In2PbF4, neutral Pb-on-In antisite in a sheet, 28-atom cell by r2SCAN+rVV10 (remark: doubtful) => work function 2.90 eV
Ti3WRu4 (11-20) surface [R-3m], thickness t = 4.3 Å by PBEsol => work function 4.48 eV
VW4Si3 (1 0 1) surface [I4/mcm], thickness t = 10.7 Å by HISS => work function 4.53 eV
NaRhSe2 [R-3m], (11-20) surface, 3.8 Å film by LDA => work function 4.39 eV
YHfNi2Al4 [Amm2], (010) surface, 4.1 Å film by r2SCAN+rVV10 => work function 4.22 eV
YbIn3 [Pm-3m], (111) surface, 7.9 Å film by r²SCAN => work function 3.73 eV
TaPd3 (10-11) surface [P6_3/mmc], thickness t = 13.2 Å by r2SCAN+SOC => work function 4.21 eV
Hf3Co2Zn3 (10-10) surface [P-62m], thickness t = 17.4 Å by HSE06 => work function 3.82 eV
ScPdGa (10-10) surface [P-62m], thickness t = 6.3 Å by PBEsol => work function 3.77 eV
Rb, slab model of the (001) surface, ~11 Å thick, outermost Rb replaced by Cs by HSE06 (remark: doubtful: this k-mesh is coarse for a metal) => work function 1.97 eV
MgY2Ag, (110) film, about 10 Å thick by rev-vdW-DF2 => work function 3.71 eV
IrRhZnSn, slab model of the (110) surface, with a thickness of about 9 Å by HSE06 => work function 4.83 eV
Zr3TiRh4 (1 1 0) surface [P4/mmm], thickness t = 6.6 Å by PBEsol => work function 3.98 eV
TiTaC (11-20) surface [P3m1], thickness t = 6.1 Å by PBEsol => work function 3.44 eV
WO2 (1 1 0) surface [Fm-3m], thickness t = 8.6 Å by PBEsol => work function 4.05 eV; vs measured: WO2 (P21/c): work function 4.95 eV
Ba5AgZn4 (1 1 0) surface [P4/mmm], thickness t = 5.7 Å by HISS => work function 2.40 eV
Hf2CSb (11-20) surface [R-3m], thickness t = 5.1 Å by r²SCAN => work function 4.19 eV
RhMnSe4 [P2/m], 2D sheet, 1-layer by r2SCAN+rVV10 => work function 5.63 eV
Au4Ag3In2, slab model of the (001) surface, ca. 8 Å thick, in the ordered crystal's own setting, outermost Ag sites occupied by Cu by HSE06 (remark: doubtful) => work function 4.18 eV
Pt2Cu3 (1 1 0) surface [P4_2/m], thickness t = 8.2 Å by r²SCAN => work function 4.80 eV
Rh3CuZn2 (0 1 0) surface [Cmmm], thickness t = 12.6 Å by r²SCAN => work function 4.93 eV
NiAu5 (1 0 0) surface [C2/m], thickness t = 4.4 Å by r²SCAN (remark: doubtful: the cell's symmetry or starting geometry may have kept it from a lower structure) => work function 5.13 eV
Ag2Cu3In [Cm], (010) surface, 6.1 Å film by HSE06 => work function 4.15 eV
Sc2TiB6 (10-10) surface [P6/mmm], thickness t = 9.3 Å by r²SCAN => work function 3.67 eV
TiCrAlC (11-20) surface [P-6m2], thickness t = 7.3 Å by r²SCAN (remark: doubtful) => work function 3.55 eV
SnGe7C2 (1 0 0) surface [I-4m2], thickness t = 7.4 Å by HISS => work function 4.73 eV
ScPt, slab model of the (110) surface, ~14 Å thick, outermost Pt replaced by Pd by r²SCAN => work function 3.67 eV
TaRh2Al [I4/mmm], (100) surface, 4.0 Å film by PBEsol => work function 4.65 eV
CuZrP2 (1 0 0) surface [P4/nmm], thickness t = 5.3 Å by PBEsol => work function 4.64 eV
CoCuAl5 (11-20) surface [R3m], thickness t = 5.6 Å by optPBE-vdW => work function 4.41 eV
Ni3Ge2 (10-11) surface [R-3m], thickness t = 8.3 Å by PBEsol => work function 4.68 eV
Cu7In6 (10-11) surface [R-3m], thickness t = 8.9 Å by HSEsol => work function 4.28 eV